Rb2CdO2 [C2/c]
functional: G0W0 with spin-orbit coupling
theoretical energy band gap: 3.19 eV

indium titanate [Pnma]
functional: r2SCAN
crystal density: 6.23 g/cc
decomposition energy (negative if stable): 0 meV per atom
crystal binding energy relative to isolated atoms: 5.36 eV/atom
experiment: density = 6.25 g/cm³ (measured density)